| Formula | Case | Method | Remark | Insertion energy at the most favorable site (from the gas phase, negative when bound, median across 5 cells) [eV] |
|---|---|---|---|---|
| P-doped amorphous SiO2 (PSG) with eight Si atoms for every P atom (simulation cell Si$_{32}$P$_4$O$_{74}$) | one NO molecule | PBE0-D3(BJ) on r2SCAN+rVV10 geometries | not checked against measurements; the glass is a bond-switching model; the search can miss sites where the gas takes an electron or reacts | -0.23 |